Simulation summary

Formula, Space group, System, Theory, Result
cubic WTi3C4, "Pm-3m, #221", (100) facet, "learned potential, on a structure that it relaxed and DFT didn't", "ML-potential ΔE_ads(CO) on the ML-relaxed, not DFT-relaxed, structure -0.67 eV"
trigonal Cd3TeSeS, "P3m1, #156", -, r2SCAN+rVV10, bulk modulus 51 GPa
triclinic Bi4Mo2O13, "P1, #1", -, r2SCAN+rVV10, heat of formation -1.62 eV per atom
trigonal Rh9Co2Fe, "P-3m1, #164", -, DFT-r2SCAN, shear modulus of elasticity 120 GPa; E 310 GPa
rhombohedral Zr3K4Se6, "R-3m, #166", -, r2SCAN+rVV10, heat of formation -1.45 eV per atom
Ni5BeGe3, P63/mcm, "(11-22) surface, no spin", DFT-r2SCAN, WF 4.77 eV
tetragonal Sn2BeSi2O7, "P-42_1m, #113", -, DFT-r2SCAN, D_calc 4.55 g cm⁻³; decomposition energy (negative if stable) 131 meV atom⁻¹; crystal binding energy relative to isolated atoms 5.64 eV per atom
monoclinic TaZnLaSrO6, "P2_1, #4", -, DFT-r2SCAN, heat of formation -3.11 eV per atom
triclinic Y5Ge4Se14, "P1, #1", -, r2SCAN+rVV10, V/N 24.4 A^3/atom
stannite SnCdCu2Se4, "I-42m, #121", -, r2SCAN+rVV10, elongation of the equilibrium crystal shape 1; Wulff shape flatness 1.38; dominant facet family's share of the equilibrium crystal shape (ECS) area 25 %; Wulff-averaged surface energy 0.54 J/m2; formation energy E_f of 5 nm NPs -0.332 eV per atom; sphericity of the Wulff shape 0.94
hexagonal Ca8Ba4H21F3, "P-62m, #189", (10-10) facet, DFT-r2SCAN, surface energy σ 0.46 J/m2
hexagonal CuLi2P, "P6_3/mmc, #194", -, DFT-HSE06, D_calc 3.32 g cm⁻³; decomposition energy (negative if stable) -68 meV atom⁻¹
hexagonal Ta3AsS6, "P6_322, #182", -, r2SCAN+rVV10, net spin moment 0.00 μB per atom
orthorhombic HfSc2MgTe6, "Fdd2, #43", -, r2SCAN+rVV10, computed E_gap 0.37 eV
triclinic AlAg5Te4, "P1, #1", -, r2SCAN+rVV10, computed E_gap 0.48 eV
K2TiO2(O2), Cc, -, DFT-HSE06, computed smallest valence-to-conduction band separation at the same k-point 4.93 eV; D_calc 2.50 g cm⁻³; decomposition energy (negative if stable) 52 meV atom⁻¹
monoclinic Re2O5, "C2/c, #15", no spin, DFT-r2SCAN, V/N 11.1 A^3/atom
rhombohedral TaCsF6, "R-3m, #166", -, DFT-r2SCAN, bulk modulus 16 GPa
HfWC2, P63/mmc, (10-14) surface, DFT-r2SCAN, WF 3.94 eV
monoclinic ordered CuAlTe1.5Se0.5, "C2, #5", Va_{Cu}[0], r2SCAN+rVV10, net magnetic moment of the vacancy supercell relative to the pristine supercell 0.00 μ_B
orthorhombic SnAcGe, "Cmmm, #65", (010) facet, DFT-r2SCAN, surface energy σ 0.67 J/m2
tetragonal AuPd4Hf9, "P4/mmm, #123", -, DFT-r2SCAN, bulk modulus 142 GPa
monoclinic GaZnBr3, "P2_1/c, #14", Va_{Ga}[0], DFT-r2SCAN, net magnetic moment of the vacancy supercell relative to the pristine supercell 1 μ_B
cubic WTi3N4, "I-43m, #217", -, DFT-r2SCAN, heat of formation -1.48 eV per atom